r2SCAN meta-GGA predicts that a neutral native Au interstitial ($\mathrm{Au_{i}}$) in Sr$_{2}$AuSb in P4/mmm, tetragonal (relative to the pure elements, supercell of 32 atoms) has a ΔE$_{f}$ of -0.13 eV.